Calculated properties

Within HSE06, vanadium-site molybdenum (Mo_V) in VCr3 (#123) (1 in 8) is found to have an energy of substitution of 0.5 eV.

Magnesium-site calcium (CaMg) (site 3 of 3) in Mg5Y3 (#65) (1 in 20) was studied in r2SCAN, where its energy of substitution equals 0.8 eV.

Hafnium-site titanium (TiHf) in hafnium germanate (#88) (1 in 4) was studied in PBEsol, where its energy of substitution equals 2.2 eV.

Manganese-site lead (PbMn) in CsMnTe2 (#2) (1 in 8) was studied in MS1 (remark: doubtful: it includes the strain energy of another functional's geometry), where its energy of substitution equals 1.0 eV.

Within OFR2, selenium-site antimony (SbSe) (site 1 of 6) in NbMo3Se6Te2 (#1) (1 in 12) (remark: doubtful: it includes the strain energy of another functional's geometry) is found to have an energy of substitution of 1.8 eV.

Cd substituting for Mn (next to 4 Co and 4 Mn) in inverse Heusler Mn2CoGa (F-43m) (1 in 16) was studied in r2SCAN (remark: doubtful), where its energy of substitution equals 1.2 eV.

Tungsten-site rhenium (ReW) (site 2 of 2) in TaW3Mo4 (#47) (1 in 12) was studied in PET-OMAD-S (machine-learned potential), where its energy of substitution equals 0.1 eV.

Within PBEsol, Au substituting for Ni in NiAgCu2 (P4/mmm) (1 in 8) is found to have an energy of substitution of -0.2 eV.